Calculated properties

formula & symmetry & theory & remark & result & experiment \\
\hline
CoRuAu2 & I-4m2 & HSE06 & - & elastic tensor component C13 149.3 GPa; elastic tensor component C33 207.1 GPa; elastic tensor component C44 81.69 GPa; max. atomic spin moment ms 2.272 Bohr magnetons; Poisson's ratio (Voigt–Reuss–Hill average) 0.360; vL (polycrystal) 3.972 km s⁻¹ & - \\
TiPtNi2 intermetallic & P4/mmm & PBEsol & - & elastic tensor component C13 171.6 GPa; elastic tensor component C33 346.0 GPa; elastic tensor component C44 150.8 GPa; orientationally averaged unscreened plasma frequency 2.609 eV; Drude plasma frequency for light polarized in the basal plane 2.709 eV; ħω_p,c 2.396 eV & - \\
Au2AgZn & P4/mmm & PBEsol & - & elastic tensor component C13 140.0 GPa; elastic tensor component C33 153.3 GPa; elastic tensor component C44 55.32 GPa; Poisson's ratio (Voigt–Reuss–Hill average) 0.413; vL (polycrystal) 3.499 km s⁻¹; vt (polycrystal) 1.348 km s⁻¹ & - \\
manganese nickel palladium selenide (MnNiPdSe6) & P312 & rVV10 & not the ground state & elastic tensor component C13 34.43 GPa; elastic tensor component C33 55.37 GPa; elastic tensor component C44 13.84 GPa; max. atomic spin moment ms 2.829 Bohr magnetons; Poisson's ratio (Voigt–Reuss–Hill average) 0.319 & - \\
GaZn2PN4 & I-4 & optPBE-vdW & - & elastic tensor component C13 137.1 GPa; elastic tensor component C33 252.8 GPa; elastic tensor component C44 141.7 GPa; Poisson's ratio (Voigt–Reuss–Hill average) 0.258; vL (polycrystal) 7.545 km s⁻¹; vt (polycrystal) 4.308 km s⁻¹ & - \\
strontium iridium germanide (SrIrGe2) & R-3m & LDA & - & elastic tensor component C13 56.94 GPa; elastic tensor component C33 97.54 GPa; elastic tensor component C44 52.07 GPa; Poisson's ratio (Voigt–Reuss–Hill average) 0.338; vL (polycrystal) 3.943 km s⁻¹; vt (polycrystal) 1.950 km s⁻¹ & - \\
FeCo2Al4 intermetallic & I4/mmm & r2SCAN & doubtful & elastic tensor component C13 78.03 GPa; elastic tensor component C33 228.5 GPa; elastic tensor component C44 117.3 GPa; max. atomic spin moment ms 1.517 Bohr magnetons; Poisson's ratio (Voigt–Reuss–Hill average) 0.192; vL (polycrystal) 7.243 km s⁻¹ & - \\
Mg3Cd3S4Te2 & P3m1 & PBEsol & - & elastic tensor component C13 34.44 GPa; elastic tensor component C33 83.66 GPa; elastic tensor component C44 12.36 GPa; Poisson's ratio (Voigt–Reuss–Hill average) 0.360; vL (polycrystal) 4.141 km s⁻¹; vt (polycrystal) 1.934 km s⁻¹ & - \\
PdCo8 intermetallic & I4/mmm & PBEsol & - & elastic tensor component C13 188.2 GPa; elastic tensor component C33 319.0 GPa; elastic tensor component C44 156.9 GPa; max. atomic spin moment ms 1.731 Bohr magnetons; Poisson's ratio (Voigt–Reuss–Hill average) 0.295; vL (polycrystal) 6.243 km s⁻¹ & - \\
La2SiO5 & I4_1/amd & PBEsol & - & elastic tensor component C13 87.06 GPa; elastic tensor component C33 149.9 GPa; elastic tensor component C44 54.47 GPa; Poisson's ratio (Voigt–Reuss–Hill average) 0.318; vL (polycrystal) 6.377 km s⁻¹; vt (polycrystal) 3.292 km s⁻¹ & - \\
magnesium scandium sulfide (MgScS2) & R-3m & PBEsol & - & elastic tensor component C13 58.85 GPa; elastic tensor component C33 154.3 GPa; elastic tensor component C44 67.60 GPa; orientationally averaged unscreened plasma frequency 4.072 eV; Drude plasma frequency for light polarized in the basal plane 4.542 eV; ħω_p,c 2.911 eV & - \\
GaAl3P3Sb & P3m1 & HSE06 & - & elastic tensor component C13 37.19 GPa; elastic tensor component C33 169.3 GPa; elastic tensor component C44 36.01 GPa; Poisson's ratio (Voigt–Reuss–Hill average) 0.258; Vickers hardness predicted by an empirical model 6.755 GPa; vL (polycrystal) 6.381 km s⁻¹ & - \\
rubidium potassium lithium selenide (RbKLi2Se2) & P4mm & LDA & - & elastic tensor component C13 19.71 GPa; elastic tensor component C33 42.00 GPa; elastic tensor component C44 12.03 GPa; Poisson's ratio (Voigt–Reuss–Hill average) 0.264; vL (polycrystal) 3.780 km s⁻¹; vt (polycrystal) 2.141 km s⁻¹ & - \\
BeHg2MgTe4 & I-4 & PBEsol & - & elastic tensor component C13 36.65 GPa; elastic tensor component C33 60.59 GPa; elastic tensor component C44 22.65 GPa; Poisson's ratio (Voigt–Reuss–Hill average) 0.327; vL (polycrystal) 3.227 km s⁻¹; vt (polycrystal) 1.637 km s⁻¹ & - \\
AgYPd2 & P4/mmm & PBEsol & - & elastic tensor component C13 85.94 GPa; elastic tensor component C33 210.2 GPa; elastic tensor component C44 50.54 GPa; orientationally averaged unscreened plasma frequency 4.385 eV; Drude plasma frequency for light polarized in the basal plane 4.530 eV; ħω_p,c 4.081 eV & - \\
MgSiO3 & R3c & PBEsol & - & elastic tensor component C13 117.3 GPa; elastic tensor component C33 383.1 GPa; elastic tensor component C44 141.8 GPa; Poisson's ratio (Voigt–Reuss–Hill average) 0.236; vL (polycrystal) 10.45 km s⁻¹; vt (polycrystal) 6.143 km s⁻¹ & MgSiO3 (orthorhombic): Poisson's ratio = 0.216 (single crystal, 298 K, Hill average from single-crystal elastic constants, Brillouin scattering); MgSiO3 (perovskite, Pnma): longitudinal speed of sound = 11.1 km/s (298 K), transverse speed of sound = 6.69 km/s (298 K, isotropic average) \\
Ca4CoCuAg2N2 & I4/mmm & PBEsol & - & elastic tensor component C13 44.01 GPa; elastic tensor component C33 195.0 GPa; elastic tensor component C44 36.08 GPa; max. atomic spin moment ms 1.080 Bohr magnetons; Poisson's ratio (Voigt–Reuss–Hill average) 0.269; vL (polycrystal) 5.080 km s⁻¹ & - \\
LaAuPd2 & R3m & PBEsol & - & elastic tensor component C13 60.28 GPa; elastic tensor component C33 119.9 GPa; elastic tensor component C44 14.02 GPa; Poisson's ratio (Voigt–Reuss–Hill average) 0.391; vL (polycrystal) 3.368 km s⁻¹; vt (polycrystal) 1.425 km s⁻¹ & - \\
PbSiS4 & I-4 & PBEsol & - & elastic tensor component C13 17.27 GPa; elastic tensor component C33 29.83 GPa; elastic tensor component C44 16.66 GPa; Poisson's ratio (Voigt–Reuss–Hill average) 0.248; vL (polycrystal) 2.660 km s⁻¹; vt (polycrystal) 1.541 km s⁻¹ & - \\
ZrAuZn2 intermetallic & P4/mmm & PBEsol & - & elastic tensor component C13 101.6 GPa; elastic tensor component C33 145.3 GPa; elastic tensor component C44 67.21 GPa; orientationally averaged unscreened plasma frequency 5.734 eV; Drude plasma frequency for light polarized in the basal plane 6.353 eV; ħω_p,c 4.236 eV & - \\
BaPdCuGa intermetallic & R3m & PBEsol & - & elastic tensor component C13 26.32 GPa; elastic tensor component C33 84.69 GPa; elastic tensor component C44 10.74 GPa; Poisson's ratio (Voigt–Reuss–Hill average) 0.334; vL (polycrystal) 3.527 km s⁻¹; vt (polycrystal) 1.760 km s⁻¹ & - \\
MoNi2 intermetallic & P6/mmm & PBEsol & - & elastic tensor component C13 131.8 GPa; elastic tensor component C33 524.2 GPa; elastic tensor component C44 70.15 GPa; Poisson's ratio (Voigt–Reuss–Hill average) 0.322; vL (polycrystal) 6.346 km s⁻¹; vt (polycrystal) 3.251 km s⁻¹ & - \\
LiNbO3-type MgTiO3 & R3c & r2SCAN & - & elastic tensor component C13 101.4 GPa; elastic tensor component C33 286.6 GPa; elastic tensor component C44 82.74 GPa; Poisson's ratio (Voigt–Reuss–Hill average) 0.280; vL (polycrystal) 8.814 km s⁻¹; vt (polycrystal) 4.876 km s⁻¹ & MgTiO3 (ilmenite structure, R-3): longitudinal speed of sound = 8.38 km/s (polycrystal), transverse speed of sound = 4.49 km/s (polycrystal) \\
TiNbWAl & P4mm & PBEsol & - & elastic tensor component C13 123.8 GPa; elastic tensor component C33 230.1 GPa; elastic tensor component C44 82.02 GPa; Poisson's ratio (Voigt–Reuss–Hill average) 0.306; vL (polycrystal) 5.484 km s⁻¹; vt (polycrystal) 2.899 km s⁻¹ & - \\
zirconium nitride (ZrN) & P6_3/mmc & PBEsol & - & elastic tensor component C13 133.8 GPa; elastic tensor component C33 543.0 GPa; elastic tensor component C44 122.6 GPa; Poisson's ratio (Voigt–Reuss–Hill average) 0.252; vL (polycrystal) 8.001 km s⁻¹; vt (polycrystal) 4.604 km s⁻¹ & ZrN (Fm-3m): Poisson's ratio = 0.25 \\
BaSb2B2O7 & R32 & r2SCAN & - & elastic tensor component C13 47.60 GPa; elastic tensor component C33 94.42 GPa; elastic tensor component C44 22.43 GPa; Poisson's ratio (Voigt–Reuss–Hill average) 0.309; vL (polycrystal) 5.035 km s⁻¹; vt (polycrystal) 2.647 km s⁻¹ & - \\
LaTi2Zn intermetallic & P4mm & HSE06 & - & elastic tensor component C13 67.86 GPa; elastic tensor component C33 115.4 GPa; elastic tensor component C44 53.05 GPa; Poisson's ratio (Voigt–Reuss–Hill average) 0.263; vL (polycrystal) 4.730 km s⁻¹; vt (polycrystal) 2.681 km s⁻¹ & - \\
europium copper cobalt phosphide (EuCuCoP2) & I-4m2 & PBEsol & - & elastic tensor component C13 86.12 GPa; elastic tensor component C33 185.1 GPa; elastic tensor component C44 96.44 GPa; max. atomic spin moment ms 6.577 Bohr magnetons; Poisson's ratio (Voigt–Reuss–Hill average) 0.241; vL (polycrystal) 5.424 km s⁻¹ & - \\
sodium lithium strontium phosphide (Na2Li2SrP2) & R-3m & PBEsol & - & elastic tensor component C13 17.61 GPa; elastic tensor component C33 58.55 GPa; elastic tensor component C44 27.20 GPa; Poisson's ratio (Voigt–Reuss–Hill average) 0.187; vL (polycrystal) 5.635 km s⁻¹; vt (polycrystal) 3.495 km s⁻¹ & - \\
YScZn2 intermetallic & P4/mmm & HSE06 & - & elastic tensor component C13 49.51 GPa; elastic tensor component C33 112.2 GPa; elastic tensor component C44 61.18 GPa; Poisson's ratio (Voigt–Reuss–Hill average) 0.230; vL (polycrystal) 4.973 km s⁻¹; vt (polycrystal) 2.944 km s⁻¹ & - \\
Sr3S2Se & P-3m1 & LDA & - & elastic tensor component C13 38.73 GPa; elastic tensor component C33 88.93 GPa; elastic tensor component C44 46.20 GPa; Poisson's ratio (Voigt–Reuss–Hill average) 0.239; vL (polycrystal) 4.927 km s⁻¹; vt (polycrystal) 2.885 km s⁻¹ & - \\
Au3TaS3Te & R3m & PBEsol & - & elastic tensor component C13 27.42 GPa; elastic tensor component C33 48.59 GPa; elastic tensor component C44 23.86 GPa; Poisson's ratio (Voigt–Reuss–Hill average) 0.276; vL (polycrystal) 2.858 km s⁻¹; vt (polycrystal) 1.590 km s⁻¹ & - \\